DFT-r2SCAN predicts that TiSTe (P3m1) has a density of states within about 0.2 eV of the Fermi energy of 0.382 states/eV per atom.
DFT (LDA) gives YCrRh6 (P4/mmm) (in the unit cell of YCrPt6) a density of states within about 0.2 eV of the Fermi energy of 0.948 states/eV per atom and a largest atomic spin magnetic moment of 0.000 μ_B.
DFT-HSE06 predicts that hcp Lu (under uniaxial strain of +1.5% in the [11-20] direction, other dimensions fixed) has a density of states within about 0.2 eV of the Fermi energy of 1.560 states/eV per atom, a mean Fermi speed of 3.148 10⁵ m/s, an energy difference ΔE with respect to the unstrained lattice of 1.645 meV atom⁻¹ and an applied uniaxial stress (σ > 0 for tension) of 1.120 GPa.
r²SCAN+SOC predicts that Ru3Ga2B2 (Cmmm) has a density of states within about 0.2 eV of the Fermi energy of 0.407 states/eV per atom.
DFT-r2SCAN predicts that NdAuAl (P-62m) (remark: doubtful) has a density of states within about 0.2 eV of the Fermi energy of 1.115 states/eV per atom.
rMS-RPBEl gives CoNiGe2Si2 (R3m) a density of states within about 0.2 eV of the Fermi energy of 0.200 states/eV per atom.
HSEsol+SOC predicts that Ba2Pt3AuSn4 (P-4m2) has a density of states within about 0.2 eV of the Fermi energy of 0.391 states/eV per atom.
DFT-r2SCAN predicts that Ca2LuRuO6 (P4/mmm) has a density of states within about 0.2 eV of the Fermi energy of 0.176 states/eV per atom and a largest atomic spin magnetic moment of 1.967 μ_B.
DFT-PBEsol predicts that Ag3CuRu2 (Amm2) (-0.75% (001) biaxial strain) has a density of states within about 0.2 eV of the Fermi energy of 1.159 states/eV per atom, a largest atomic spin magnetic moment of 0.000 μ_B, an energy difference ΔE with respect to the unstrained lattice of 1.584 meV atom⁻¹ and an average in-plane stress (tensile positive) of -2.123 GPa.
DFT-r2SCAN predicts that SmPt2Zn2 (P4/mmm) has a density of states within about 0.2 eV of the Fermi energy of 1.785 states/eV per atom, a spin polarisation near the Fermi level of 80.19 %, a modulus of rigidity (Hill average) of 37.36 GPa, a modulus of elasticity (Hill average) of 100.7 GPa, a single-crystal elastic constant C11 of 157.4 GPa and a single-crystal elastic constant C12 of 55.92 GPa.
r²SCAN+SOC gives CaIrInSn (Cmc21) (external pressure of 2 GPa) a density of states within about 0.2 eV of the Fermi energy of 0.433 states/eV per atom.
DFT-PBEsol gives Pt3Hg5 (Cmmm) (on the lattice of Pt3Ag5) (remark: doubtful) a density of states within about 0.2 eV of the Fermi energy of 0.270 states/eV per atom.
DFT-PBEsol predicts that B19 VPt (external pressure of 5 GPa) has a density of states within about 0.2 eV of the Fermi energy of 0.953 states/eV per atom and a mean Fermi speed of 3.226 10⁵ m/s.
rev-vdW-DF2 predicts that 1T'-TaTe2 (-3% (100) biaxial strain) has a density of states within about 0.2 eV of the Fermi energy of 0.372 states/eV per atom, an energy difference ΔE with respect to the unstrained lattice of 12.49 meV atom⁻¹ and an average in-plane stress (tensile positive) of -2.721 GPa.
DFT-r2SCAN gives LaZn2GaAl (Imm2) a density of states within about 0.2 eV of the Fermi energy of 0.281 states/eV per atom.
BEEF-vdW gives Ba2PtCu (P21/m) a density of states within about 0.2 eV of the Fermi energy of 0.623 states/eV per atom and an E − E(R3m) of -20.71 meV atom⁻¹.
DFT-r2SCAN predicts that CeRu2As2 (I4/mmm) (in the unit cell of CeRu2P2) has a density of states within about 0.2 eV of the Fermi energy of 0.789 states/eV per atom.
BEEF-vdW gives Pd3CuO (Pm-3m) a density of states within about 0.2 eV of the Fermi energy of 0.623 states/eV per atom.
DFT-PBEsol predicts that TaMoRuCo5 (Pmm2) has a density of states within about 0.2 eV of the Fermi energy of 0.894 states/eV per atom.
DFT-r2SCAN predicts that NbPd2 (Immm) (under uniaxial strain of +3% in the [100] direction, other dimensions fixed) has a density of states within about 0.2 eV of the Fermi energy of 0.609 states/eV per atom, a mean Fermi speed of 5.215 10⁵ m/s, an energy difference ΔE with respect to the unstrained lattice of 11.91 meV atom⁻¹ and an applied uniaxial stress (σ > 0 for tension) of 7.674 GPa.
vdW-DF-C09 gives Sc4PTe4 (I4/m) a density of states within about 0.2 eV of the Fermi energy of 0.457 states/eV per atom.
DFT-PBEsol predicts that YTe (P-6m2) has a density of states within about 0.2 eV of the Fermi energy of 1.324 states/eV per atom and a mean Fermi speed of 2.716 10⁵ m/s.
DFT-r2SCAN gives RbAgBr3 (I4/m) (+3% uniaxial strain parallel to [100]) a density of states within about 0.2 eV of the Fermi energy of 0.206 states/eV per atom.
DFT (LDA) gives Ni5LiP (P4/mmm) a density of states within about 0.2 eV of the Fermi energy of 1.121 states/eV per atom and a largest atomic spin magnetic moment of 0.000 μ_B.
LAK predicts that TiWCSi (R3m) (in the unit cell of ZrWCSi) has a density of states within about 0.2 eV of the Fermi energy of 0.478 states/eV per atom and a mean Fermi speed of 3.623 10⁵ m/s.
DFT-PBEsol predicts that Nb4Au (Fmmm) has a density of states within about 0.2 eV of the Fermi energy of 0.874 states/eV per atom.
DFT-r2SCAN predicts that SrRuO3 (P63mc) (external pressure of 15 GPa) has a density of states within about 0.2 eV of the Fermi energy of 0.672 states/eV per atom.
DFT-PBEsol gives TiNi4Ge5 (P4/mmm) a density of states within about 0.2 eV of the Fermi energy of 0.433 states/eV per atom.
optB88-vdW predicts that AlCo (Pnma) has a density of states within about 0.2 eV of the Fermi energy of 0.880 states/eV per atom.
TM gives ZrAl3-type Pd3In a density of states within about 0.2 eV of the Fermi energy of 0.463 states/eV per atom.
SCAN gives ZrPt6Ag (P4/mmm) (-1.2% biaxial strain in the (001) plane) a density of states within about 0.2 eV of the Fermi energy of 0.798 states/eV per atom.
r²SCAN+rVV10 predicts that a two-dimensional structure of Re2S2SeTe has a density of states within about 0.2 eV of the Fermi energy of 0.320 states/eV per atom.